r²SCAN+U predicts that Fe3AlO6 (Ia-3, No. 206) has a ΔH_f of -2.08 eV/atom.
r²SCAN+rVV10 gives PdZrF8 (P21/c) a calculated density of 4.95 g/cm^3, an E_hull (compound itself excluded from the hull) of 76 meV/atom and a cohesion energy of 4.41 eV/atom.
r2SCAN meta-GGA predicts that SrTa2H6 (Cc, No. 9) has a Fermi-level density of states of 0.296 per eV per atom.
r2SCAN meta-GGA predicts that MgNiCr4S8 (I-4m2) has a magnetization M of 0.71 μB per atom.
r2SCAN meta-GGA predicts that Fe2ZrO5 (C2/c, No. 15) has an atomic volume of 11.3 Å³ per atom.
r²SCAN+rVV10 predicts that Y2FeS4 (Pbam) has a calculated energy gap of 0.10 eV.
r2SCAN meta-GGA gives GaTi3N4 (P3m1, No. 156) a ΔH_f of -1.49 eV/atom.
r2SCAN meta-GGA gives CaZr5C3 (P2/c) a calculated density of 5.26 g/cm^3, an E_hull (compound itself excluded from the hull) of 61 meV/atom, a cohesion energy of 6.61 eV/atom and a Fermi-level density of states of 0.40 per eV per atom.
DFT (PBEsol) gives TiCrGe (P-62m, No. 189) a ΔH_f of -0.43 eV/atom.
r2SCAN meta-GGA predicts that CrIr2Ag (C2/m, No. 12) has a ΔH_f of -0.12 eV/atom.
HSE06 hybrid DFT gives GeTcO4 (Cmmm, No. 65) a ΔH_f of -1.62 eV/atom.
r2SCAN meta-GGA predicts that Ir2OsO6 (P42/mnm, No. 136) has a shear elastic modulus of 112 GPa and a Young modulus of 299 GPa.